| Formula | Symmetry | Functional | Remark | Energy of mixing from Y2FeZnC and Y2MnZnC in the P4/mmm structure [meV/atom] |
|---|---|---|---|---|
| Y4MnFeZn2C2 | I4/mmm | DFT-r2SCAN | doubtful: the cell and its end members may not have kept one structure | -3.170 |